Simulation summary

At the r²SCAN level, Nb₃Mn₃BeSi₂ (20-21) (space group P-62m) shows a vacuum work function of 4.3 eV.
At the r²SCAN level, Y₇Zn₂H₁₀ (109) (space group I4/mmm) shows a vacuum work function of 3.1 eV.
At the r²SCAN level, V₄MnFe₃ (110) (space group P4/mmm) shows a vacuum work function of 4.6 eV.
At the r²SCAN level, CeY₂Fe₉ (10-11) (space group R-3m) shows a vacuum work function of 2.9 eV.